Simulation summary

We ran DD-r2SCAN on C on Ge's site next to P on Ge's site in diamond-cubic Ge (space group Fd-3m) (net spin 0 μB at charge +1 and 1 μB at charge 0) (remark: a lower electronic state was found; the pair isn't bound at some charges; from an extrapolated curve; such values missed their lab check) and found that its Franck–Condon relaxation energy in charge state 0 after a vertical transition from charge state +1 is 0.50 eV. We ran DFT-r2SCAN on an In atom (bonded to 5 O; 3.46 Å from the defect) at interstitial H (charge +1; as a hydroxyl; nearest metals In at 2.5 Å, In at 2.6 Å, Ga at 2.9 Å, In at 3.2 Å and In at 3.5 Å) in low-density non-crystalline InGaZnO₄ (mass density 5.53 g/cm³) (remark: such values missed their lab check, which had only other elements; a learned potential made the glass) and found that its ¹¹⁵In quadrupolar coupling constant C_Q is -140 MHz and its quadrupolar asymmetry parameter ηQ is 0.61. When Sn substituting for Ni in amorphous Ni₆₀Nb₄₀ (mean over sites) is calculated with RPBE on r2SCAN geometries (remark: the same calculation in r2SCAN missed its lab check; a learned potential made the glass; only 1 site gave a value; sites were chosen for an easy hop of the host's atom), the activation energy of the vacancy hop relative to that of Ni itself (difference in barriers minus vacancy binding) is -0.38 eV. When the (Zr(Al)–Zr(Al)) defect complex in sapphire (Al₂O₃) (charge -1, spin 1/2, about Ci symmetry, nucleus: Al with 6 O at 1.74 to 2.05 Å, 3.33 Å from the atom with the most spin, mean of 2 alike) is calculated with DFT-HSE06 (remark: the isotropic part lacks core polarization), the isotropic hyperfine parameter a for ²⁷Al is 17.7 MHz and the ²⁷Al dipolar hyperfine coupling b (A∥ = a_iso + 2b) is 1.07 MHz. When gaseous Mo(CO)4(PH3) (name: tetracarbonyl(phosphine)molybdenum) is calculated with binary-encounter-Bethe (BEB) theory on G0W0 levels//ωB97X-D3(BJ) (remark: not checked against measurements), the electron-impact TICS at 50 eV is 22.0 Å², the electron-impact TICS at 70 eV is 23.6 Å², the electron-impact TICS at 100 eV is 23.3 Å², the electron-impact TICS at 200 eV is 19.0 Å², the electron-impact TICS at 500 eV is 11.4 Å² and the electron-impact TICS at 1000 eV is 6.98 Å². We ran DFT-HSE06 on substitutional Mg on an Al site near the amorphous Al₂O₃/amorphous InGa₃Zn₂O₈ interface (0.0 Å into the amorphous InGa3Zn2O8 from interface 1, at a site bonded to 5 O) (remark: one site in one model) and found that its M_tot (spin) for charge state -1 is 0.00 Bohr magnetons, its length of the shortest bond formed by the Mg atom, with O, charge state -1 is 1.872 Å and its q_IAO(Mg), charge state -1 is 1.70 e. When the surface reaction BH₃* → BH₂* + H* over Ru(101̄5) in the presence of 1.8 adsorbed acac groups per nm² (1.69 nm² cell, acac: acetylacetonate) is calculated with harmonic transition-state theory on r2SCAN+rVV10//rev-vdW-DF2 (remark: the same calculation in rev-vdW-DF2 missed its lab check on clean surfaces' barriers; the barrier may be too high, as the path starts above the reactants' lowest state; any barrier to entering the layer is left out), the log10(reaction probability per collision from the gas) at 300 °C, site blocking by the layer ignored is 0.0. We ran PBE0-D3(BJ)/SMD//B3LYP-D4 on the aqueous cleavage of the Si-N bond of Si(NHSiH3)(NH2)2-NHSiH3 (a cluster model of silicon nitride) by water (helped by NH3) (3 further explicit waters, etchant at 1 mol/L, associative path) (remark: this method missed its lab check; ωB97M-V's Si-N barriers are far below those from measured etch rates) and found that its effective activation Gibbs energy at 25 °C (maximum rise above the lowest preceding minimum, reactants included) is 59.6 kJ mol⁻¹ and its log10 of the reaction rate per bond in 1/s from the Eyring equation at 25 °C with 1 M etchant is 2.4. When P on C's site next to interstitial O in 4H-SiC (space group P63mc) (4H polytype, charge 0, spin 1/2, on the quasi-cubic site of C, about C1 symmetry, nucleus: C with 4 Si at 1.86 to 1.90 Å, 5.4 Å from the atom with the most spin) is calculated with r2SCAN on HSE06 geometries (remark: this charge is never the stable one; probably depends on the cell's size; sensitive to the k-mesh; rough, as it's sensitive to the k-mesh; in a test radical the isotropic part was over 25% off the all-electron value), the ¹³C isotropic hyperfine parameter a_iso is 37.2 MHz and the axial component b of the carbon-13 hyperfine tensor (A∥ = a + 2b) is 0.80 MHz. We ran r2SCAN+rVV10 on rev-vdW-DF2 geometries on an ordered monolayer of the thiol C10H5F17S (R-SH → RS* + H*, R = 1H,1H,2H,2H-perfluorodecyl, H* on a surface anion) on clean MgO(100) (3.79 molecules per nm², 2 per cell) (remark: not checked against measurements; protons moved, so the layer isn't quite the equation's product) and found that its energy change per molecule on reaction of the gas with the uncoated surface (negative if energy is released) is -1.50 eV. When Pᵢ in TiSi (space group Pnma) (most stable site, P next to 4 Ti and 4 Si, P taken from PH3 with release of H2) is calculated with DFT-r2SCAN (remark: not checked against measurements), the solution energy E_sol excluding zero-point energy is 3.06 eV and the dissolution energy including zero-point vibrational energy is 2.89 eV. When Sc in place of Zn at the 180° domain wall on (21-30) in wurtzite ZnO (an IDB* with a kink every 2½ cells, whose step moves those kinks, charge +1, one defect per 89 Å² of wall) is calculated with HSE06 on r2SCAN+rVV10 geometries (remark: not checked against measurements), the domain-wall motion barrier without the defect, for the same wall area is 0.486 eV. We ran r2SCAN ΔSCF on the (Zn(Ga)–Si(Ga)) defect complex in GaN (charge 0, atom: Si with 4 N at 1.74 to 1.79 Å, part of the defect) (remark: such values missed their lab check; the frozen core may make Si's shifts 10 to 20% too large) and found that its Si 2p binding energy minus that of silicon substituting for gallium in charge state +1 is -0.51 eV, its initial-state Si 2p binding-energy shift with respect to the Si_Ga defect with charge +1 is -0.52 eV and its final-state relaxation contribution to the Si 2p BE shift (reference: Si on the Ga sublattice at charge +1) is 0.01 eV. We ran rev-vdW-DF2 on r2SCAN+rVV10 geometries on the reaction Si-N + HCl → Si-Cl + H-N of one molecule with one Si-N bond in silicon-rich hydrogenated amorphous silicon nitride (SiN:H) with 13% H (modelled as Si52N56H16) (at one 1.75 Å bond picked as typical, with the attacked Si bonded to 1 H and 3 N, and the leaving N to 3 Si at angles of 108° and 133° to the bond) (remark: barely checked against measurements; the glass is a bond-switching model; probably about 0.2 eV too low, to judge by coupled cluster on molecules; the highest of 2 saddles) and found that its E(TS) − E(free molecule) − E(empty glass) is 1.75 eV and its activation energy relative to the molecule's lowest-energy state next to the bond is 0.64 eV. We ran DD-PBE0 on HSE06 geometries on the (Ta(Hf)–Sc(Hf)) defect complex in HfZrO₄ (space group Pc) (polar orthorhombic phase, Hf and Zr in alternate (001) planes, charge +1, spin 1/2, about C1 symmetry, nucleus: O with 1 Hf at 2.02 Å, 1 Zr at 2.13 Å and 1 Sc at 2.15 Å, 2.68 Å from the atom with the most spin) and found that its ¹⁷O isotropic hyperfine coupling constant is -7.48 MHz, its axial component of the ¹⁷O hyperfine tensor, (A∥ − A_iso)/2 is -9.78 MHz, its ¹⁷O nuclear quadrupole coupling e²Qq/h is -0.79 MHz and its spin density integrated over the atom's Voronoi cell is 0.056 electrons. When a Si dangling bond (backed by three Si, a centre of the Pb family) near the interface of SiO2 on Si0.75Ge0.25(110) strained to Si (0.7 Å into the Si0.75Ge0.25 from interface 2, total charge 0, reaction: Si-H + HF → Si-F + H2) is calculated with HISS (remark: one path at one site in one model; an end point may not be fully relaxed; not checked against measurements), the saddle-point energy measured from the neutral passivated site and a gas-phase HF molecule at infinite separation is 2.14 eV and the total-energy change from separated reactants to separated products is -0.62 eV. When an ordered monolayer of the amine C10H6F17N (R-NH2 → RNH2*, R = 1H,1H,2H,2H-perfluorodecyl) on bare (0001)-oriented cobalt surface is calculated with r2SCAN+rVV10 on rev-vdW-DF2 geometries (remark: not checked against measurements; a small difference, which magnifies errors), the reaction energy per additional molecule as coverage goes from 2.72 to 3.17 nm⁻² (negative if favourable) is -2.4 eV and the reaction energy per additional molecule as coverage goes from 3.17 to 3.81 nm⁻² (negative if favourable) is -1.6 eV. When a C atom (in C13H17HfO; bonded to 3 H and C; one of 2 alike) of reacted Hf(MeCp)2Me(OMe) (split into C13H17HfO (on O) and CH3 (on Cu)) on bare Cu2O(111) (coverage 0.81 per nm²) is calculated with r2SCAN ΔSCF on r2SCAN+rVV10 geometries (remark: not checked against measurements; another termination may be more stable; the surface is metastable, as it has a lower form; includes a rearrangement of the slab; other products may be lower), the core-level C 1s binding-energy shift (relative to C bonded to 3 H and C in gaseous Hf(MeCp)2Me(OMe)) is -0.33 eV, the initial-state part of the C 1s shift (relative to C bonded to 3 H and C in gaseous Hf(MeCp)2Me(OMe)) is 1.01 eV and the final-state (screening) part of the C 1s shift (relative to C bonded to 3 H and C in gaseous Hf(MeCp)2Me(OMe)) is -1.34 eV. We ran HSE06 ΔSCF on r2SCAN+rVV10 geometries on a surface Hf atom (bonded to 6 O, and to F of the adsorbate; 1.9 Å below the adsorbate-free surface's top heavy atom; one of 2 alike) beside reacted NF3 (split into FNO (with O from the slab, with no bond to the surface) and 2 × F (on Hf)) on hydroxylated m-HfO₂(1̄11) surface with terminal OH, bridging OH and H₂O coverages of 2.3, 2.3 and 2.3 nm⁻² (coverage 0.76 per nm²) (remark: its lab check passed, but had no case like this; other products may be lower; less sure for a transition metal in a compound) and found that its EB(Hf 4f7/2) − EB(substrate Hf 4f7/2) is 0.15 eV. When the reaction Rh(MeCp)(chd)* + H* → Rh(chd)* + MeCpH* on Rh(211) (MeCpH: 1-methylcyclopentadiene, chd: 1,3-cyclohexadiene) is calculated with harmonic transition-state theory on rev-vdW-DF2 (remark: this method missed its lab check on barriers; an adsorbate's ring lies on the surface, and has nearly left its metal; the saddle is only one stage's, and another may be higher; a lower path, on which other bonds change too, may exist; DFT didn't follow the whole path), the log₁₀(k1/s⁻¹), forward step, per site with θ = 1 for each adsorbed reactant, T = 200 °C is 1.8, the log₁₀(k1/s⁻¹), forward step, per site with θ = 1 for each adsorbed reactant, T = 300 °C is 3.7 and the log₁₀(k1/s⁻¹), forward step, per site with θ = 1 for each adsorbed reactant, T = 400 °C is 5.1. When the reaction Ni(EtCp)2* → Ni(EtCp)* + (EtCp)* on Ni/Si-terminated NiSi(111) precovered with 1.3 (EtCp) per nm² (1.54 nm² cell) is calculated with RPBE//rev-vdW-DF2 (remark: any barrier to entering the layer is left out; DFT didn't follow the whole path), the transition-state energy referenced to the vapor-phase reactant is 1.31 eV. We ran PBEsol ΔSCF on r2SCAN geometries on the (Hᵢ–V(Mo)) defect complex in 2H-MoS₂ (space group P6₃/mmc) (2H polytype, at the measured lattice, charge -3, atom: S with 2 Mo at 2.35 to 2.36 Å, 2.5 Å from the defect) (remark: such values missed their lab check, which had only other elements; an unsure alignment) and found that its binding-energy shift of the S 2p photoemission peak from its position in the defect-free material is -2.32 eV. When a neutral N atom on Si's site in clean Si(001)-(2×1) with its surface layer replaced by P (2.36 nm² cell) is calculated with RPBE//r2SCAN+rVV10 (remark: r2SCAN+rVV10 missed its lab check; includes a rearrangement of the surface), the segregation energy from layer 9 to layer 3 (beneath a dimer row), negative if favorable is -0.86 eV, the energy change on moving the atom from the ninth to the fourth layer, between dimer rows is 0.26 eV, the layer-9-to-layer-4 segregation energy, beneath-dimer-row position, negative values favour segregation is -0.46 eV and the layer-9-to-layer-6 segregation energy, negative values favour segregation is 0.04 eV. We ran RPBE ΔSCF on r2SCAN+rVV10 geometries on a Cl atom (in Cl3W; bonded to W, and to 3 Ta of the surface; one of 3 alike) of the adsorbed product of the step WCl4* → WCl3* + Cl* (earlier: WCl5 dissociates at its bond to Cl) on bare Ta(110) (coverage 0.81 per nm²) (remark: not checked against measurements; the product may have lower forms) and found that its Cl 2p3/2 BE shift (after adding the work function of the surface without adsorbates, reference: Cl attached to H in HCl vapor) is -2.61 eV.